Computed values

NaCd$_4$O$_5$ [Immm] was studied in r²SCAN+rVV10, where its 633 nm reflectivity contrast between light polarizations equals 5 points. Within r2SCAN, Hf$_4$ZrN$_5$ [I4/m] is found to have a 633 nm reflectivity contrast between light polarizations of 1 points, a ⟨ε$_2$^inter⟩ (λ = 800–2500 nm) of 16.1, a volume-normalized absorption cross-section of a small spherical particle in water, averaged over λ = 700–1350 nm of 0.6 μm² per μm³ and a volume-normalized absorption cross-section of a small spherical particle in water, averaged over λ = 400–700 nm of 67.5 μm² per μm³.